Simulation summary

- MnNiP2S6 in C2, +1.2% biaxial strain in the (001) plane: rev-vdW-DF2 cell parameter a 5.954 Å, cell length b 10.32 Å, c 6.589 Å, D_calc 3.160 g/cc, mean nearest-neighbor separation 2.144 Å, distance from sulfur to the closest atom in its first coordination shell 2.053 Å